According to HSE06 hybrid DFT, B1 CaS has a ΔHf of -2.33 eV atom⁻¹. Measurements on it find a formation enthalpy of -482 kJ/mol (cubic).
According to Boltzmann equation in r2SCAN, with Cd's mass set to 200.6, CdGaSbTe (R3m) (temperature: 300, grain: 20, mass of: Cd, mass: 200.6) has an orientation-averaged phonon thermal conductivity at 300 K from the Boltzmann transport equation using r²SCAN and a modified mass for one element of 6.21 W/m-K, a maximum directional κL at 300 K from the r2SCAN phonon Boltzmann transport equation with one element's mass modified of 6.87 W/m-K, a smallest principal component of the lattice thermal conductivity tensor at 300 K from the Boltzmann transport equation with r²SCAN and a modified mass for one element of 4.89 W/m-K, a ratio of κph along the most conductive direction to that along the least conductive at 300 K with one element assigned a different mass (Boltzmann transport, r²SCAN meta-GGA) of 1.41, a r2SCAN BTE isotope-pure κph at T = 300 K, averaged over directions, with one element assigned a different mass of 6.33 W/m-K and an average phonon linewidth-to-frequency ratio at 300 K from the r2SCAN Boltzmann transport equation with the mass of one element modified of 1.45 %.
At the r2SCAN meta-GGA level, Li2Si2O5 (Ccc2) shows a bulk modulus B0 of 83 GPa.
According to HSE06+D3, AgBe2GaTe4 (I-42m) has a mean atomic volume of 25.0 Å³/atom.